DFT results

rutile germanium dioxide (P42/mnm, No. 136), uniaxially strained by +1.6% along [100], zero transverse strain / GLLB-SC / electron effective mass: 0.25 m_0
ordered In0.75Al0.25P0.5As0.5 (Cm, No. 8), -1% (001) biaxial strain / DFT-PBEsol / electron effective mass: 0.05 m_0
Na2PtH4 (I4/mmm), +3% biaxial strain in the (100) plane / DFT (LDA) / electron effective mass: 0.51 m_0
Pb2ZrTiO6 (Pmm2), -2.4% biaxial strain in the (010) plane / DFT-PBE (remark: doubtful) / electron effective mass: 1.13 m_0